Simulation summary

r²SCAN run on Zr5AuSb3 (space group P63/mcm) finished: calculated band gap with spin-orbit coupling = 0.00 eV